Calculations on a (0001)-oriented trigonal Te surface [P3221] (17.9 Å film) with MACE-MPA-0 (machine-learned potential) (remark: doubtful) yield a surface energy of 0.27 J/m².

With r2SCAN, we obtain for the (010) surface of HgPb2Sn [Cm] (6.8 Å film) (remark: doubtful: it includes the strain energy of another functional's geometry) a surface energy of 0.23 J/m².

With PBEsol, we obtain for the (100) surface of AgCu2Sn [Pmmn] (8.8 Å film) a surface energy of 0.89 J/m².

Calculations on a (001)-oriented fcc Li surface (10.8 Å film) with LDA (remark: doubtful: it includes the strain energy of another functional's geometry) yield a surface energy of 0.58 J/m².

Calculations on the (100) surface of Ni3Sb [Pmmn] (8.6 Å film) with PBE yield a surface energy of 1.16 J/m².

Calculations on a (311)-oriented PdAl2 surface [Fm-3m] (3.6 Å film) with PET-MAD-S 1.6 (machine-learned potential) yield a surface energy of 1.65 J/m².

Calculations on a (11-20)-oriented HfTaSi2 surface [R-3m] (3.7 Å film) with PBE (remark: doubtful: it includes the strain energy of another functional's geometry) yield a surface energy of 1.73 J/m².

With MEAM (force field), we obtain for a (110)-oriented L10 FePt surface (3.8 Å film) a surface energy of 2.73 J/m².

With r2SCAN, we obtain for the (11-20) surface of AlB2P2As [P3m1] (5.0 Å film) (remark: doubtful: it includes the strain energy of another functional's geometry) a surface energy of 0.89 J/m².

With MACE-MPA-0+D3(BJ) (machine-learned potential), we obtain for the (100) surface of rutile-type ZrO2 [P42/mnm] (9.8 Å film) a surface energy of 1.33 J/m². In experiments on ZrO2 (monoclinic, P21/c), the mean surface energy is 1.9 J/m² (surface enthalpy, derived from calorimetric data).

Calculations on the (010) surface of FeCoNi [Imm2] (5.3 Å film) with MACE-MPA-0 (machine-learned potential) yield a surface energy of 2.40 J/m².

With MACE-MPA-0+D3(BJ) (machine-learned potential), we obtain for a (110)-oriented ZnO surface [F-43m] (4.9 Å film) a surface energy of 1.28 J/m².